Calculated properties

Ge4 Y3(010) surface (space group Cmcm, #63), half a plane of Ge termination above Y by r2SCAN → γ<sub>surf</sub> 0.93 J/m2
chalcostibite-type copper antimony diselenide, Cu<sub>i</sub> center, in the growth that favours it most by r²SCAN+rVV10 with HSE06 band edges (remark: further charges may be stable) → E<sub>form</sub> at the VBM (q = +1) 0.19 eV, E<sub>form</sub> at the VBM (q = -1) 2.42 eV
Fe1 Ni3(20-1) surface (space group C2/m, #12), Fe termination above Ni by r2SCAN → vacuum work function 4.09 eV
YbAgO2 (space group R-3m), (0001) surface, ending in half a plane of Ag over O, from the bulk band edges by HSE06 → EA 1.18 eV
AuAl<sub>1.476</sub>Ga<sub>0.524</sub> (space group Fm-3m, #225), randomly mixed alloy by r2SCAN → mixing enthalpy ΔH<sub>mix</sub> 3.1 meV per atom, interaction parameter Ω 0.024 eV per shared site, theoretical density 8.32 g/cm³, volume expansion relative to Vegard's rule -0.6 %
In<sub>0.625</sub>Ga<sub>0.375</sub>Se (space group P-6m2, #187), randomly mixed alloy by r²SCAN+rVV10 → formation energy per atom -0.65 eV atom⁻¹
4H-silicon carbide (space group P6<sub>3</sub>mc, #186), (S<sub>C</sub>–Be<sub>Si</sub>) defect complex by HSE06 → (+1/0) defect level above the top of the valence band 0.01 eV, (+1/0) defect level below the bottom of the conduction band 3.13 eV
B1 Cs1 Na2 O3(010) surface (space group Pmmn, #59), Na termination above CsBO<sub>3</sub>, from the bulk band edges by r2SCAN → EA -1.98 eV
C15 ZrCo2 (space group Fd-3m), (100) surface, ending in half a plane of Zr over 2 Co by r2SCAN → half the trace of the surface stress tensor (tensile positive) 1.3 N/m
YNiAl4Ge2 (space group R-3m), (0001) surface, ending in Al over Ge by r2SCAN → vacuum work function 3.80 eV
orthorhombic barium disilicide, As<sub>Si</sub> center, site 4c at 0.2 0.25 0.47, in the growth that favours it most by r²SCAN with HSE06 band edges → E<sub>form</sub> at the VBM (q = +1) 0.10 eV
Nb5 Se2 (space group I4/mmm, #139) by r²SCAN+rVV10 → exfoliation energy 33.9 meV/Å², exfoliation energy per atom 55 meV per atom, density of states D(E<sub>F</sub>) of the free-standing layer 0.69 per eV per atom, work function W of the 2D sheet 4.13 eV, layer thickness d (between outermost atomic centres) 8.96 Å
As3 Sc4 Se1(010) surface (space group Cmmm, #65), Sc<sub>2</sub>As<sub>2</sub> termination above Sc<sub>2</sub>AsSe by r2SCAN → vacuum work function 3.77 eV
C<sub>10</sub>H<sub>14</sub>Cl<sub>4</sub>CoN<sub>4</sub> (space group C2/c, #15) by r²SCAN+rVV10 → Co magnetic moment 2.49 Bohr magnetons
Ag1 Rb1 Se4 (space group P2<sub>1</sub>2<sub>1</sub>2<sub>1</sub>, #19), As<sub>Se</sub> center, site 4a at 0.14 0.36 0.82 by r²SCAN+rVV10 with HSE06 band edges → no-phonon line energy for hole trapping by the defect in charge state -1 1.02 eV, reorganisation energy λ for hole capture by a centre of charge -1 0.25 eV, average vibrational quantum for hole capture by a center of charge -1 14 meV, lower-bound Huang-Rhys factor for capture of a hole by the defect with charge -1 18.1, classical NMP hole-capture barrier (initial charge state -1) 0.58 eV, peak emission energy E<sub>em</sub> for hole capture at charge -1 (if radiative) 0.77 eV
Ba2 O3 Pd1(110) surface (space group Immm, #71), Ba<sub>2</sub>PdO<sub>2</sub> termination above O by r2SCAN → vacuum work function 2.85 eV
As2 Ru3 Ti2 (space group R3m, #160), Sn<sub>As</sub> center, site 3a at 0 0 0.25, in the growth that favours it most by r²SCAN with HSE06 band edges → E<sub>form</sub> at the VBM (q = 0) 0.86 eV, E<sub>form</sub> at the VBM (q = -1) 0.86 eV
ditungsten nitride (W<sub>2</sub>N) (space group P6<sub>3</sub>/mmc, #194), dilute solid solution of silicon by r2SCAN (remark: it replaces W) → ΔH<sub>sol</sub> at saturation 3.04 eV, relaxation volume ΔV<sub>rel</sub> -1.0 Å³ per solute atom
vanadium sesquioxide (V<sub>2</sub>O<sub>3</sub>) (space group Iba2, #45), (111) facet, 3 O termination above 2 O by r²SCAN+U → displacement of surface oxygen atoms away from the middle of the slab -0.04 Å
Cu1 In1 Mg1 Te3 (space group Cm, #8), Mg<sub>Cu</sub> center by HSE06 → (+1/0) defect level above the top of the valence band 1.40 eV, (+1/0) defect level below the bottom of the conduction band 0.02 eV
Ca5 O14 Te3(110) surface (space group Cmce, #64), Ca termination above half a plane of Ca<sub>2</sub>O<sub>2</sub> and O, from the bulk band edges by HSE06 → ionization energy 6.37 eV
Ta0.25V1.75O5 (space group C2/c), random alloy by HSE06 → energy gap to the conduction band edge at the zone-boundary point k = (1, 0, 0) 2.87 eV, E<sub>c</sub>(k ≈ (0.17, 0.44, −0.08)) − E<sub>VBM</sub> 3.20 eV, energy gap to the conduction band edge at the zone-boundary point k = (0.5, 0.5, 0) 3.20 eV
Ge1 Sb1 Te3(10-17) surface (space group R-3, #148), half a plane of Te termination above Te (out of SbTe), Ge, Sb (out of SbTe), Te, half a plane of Te and Te, from the bulk band edges by HSE06 → ionization energy 4.87 eV
Cr1 Mo1 O6 Sr2(001) surface (space group C2/m, #12), half a plane of Cr termination above O by r²SCAN+U → half the trace of the surface stress tensor (tensile positive) -1.5 N/m